[r²SCAN] Pt3In intermetallic (space group P63/mmc), (0001) face, film 11.5 angstroms in thickness: mean NN distance = 2.799 Å, slab thickness between the outermost nuclei = 9.501 Å, smallest interatomic separation = 2.779 Å
[SOGGA] La3Pt2NiIn3 (space group P31m) (remark: doubtful: the average over energy may be far from the value at the Fermi level itself, and can even change the other way): average DOS within approximately ±0.4 eV of the Fermi level = 0.680 states/eV per atom
[HSE] Fe4PtPd2Ni3 (space group P4mm): average DOS within approximately ±0.4 eV of the Fermi level = 0.440 states/eV per atom, DOS spin polarization near E_F = -47.24 %, max. atomic spin moment m_s = 3.398 μB
[GGA-PBEsol] TiV2Mo intermetallic (space group Fm-3m), (110) face, film 4.3 angstroms in thickness: E_surf = 2.45 J m⁻²
[PET-OMat-S (machine-learned potential)] Sc4Ag2InAl intermetallic (space group R-3m): volume per atom = 20.9 Å³ per atom
[HSE03+SOC] AgPd5Al9 intermetallic (space group R3): average DOS within approximately ±0.4 eV of the Fermi level = 0.193 states/eV per atom
[DFT-LDA] Ta6W5Ru intermetallic (space group Immm), neutral interstitial hydrogen atom (H_i), 24-atom supercell: average DOS within approximately ±0.4 eV of the Fermi level = 0.494 states/eV per atom
[v2-sregTM] RaCo2F6 (radium cobalt fluoride) (space group P-31m): max. atomic spin moment m_s = 2.736 μB